r2SCAN+rVV10 predicts that Br-covered Ru(10-10) at a coverage of 13.1 Br atoms/nm², starting from the clean surface (surface area of 0.92 nm² per cell) (remark: a rebuilt layer, which a real surface needn't reach; r2SCAN+rVV10's magnetism here may be an artefact) has a mean Bader charge on the unmodified surface, lifted Ru bonded to 6 added Br of -0.04 e and an average Bader charge after modification on lifted surface Ru bonded to 6 added Br of 1.01 e.